At the HSE06 on r2SCAN geometries level, an O atom (bonded to 2 Ga and 1 Zn at 1.84 to 1.97 Å) in amorphous gallium zinc oxide with an atomic Ga:Zn ratio of 1:1 (quenched structure 7, no defects) (remark: such values missed their lab check; a learned potential made the glass) shows a quadrupole coupling C_Q of ¹⁷O of 4.69 MHz.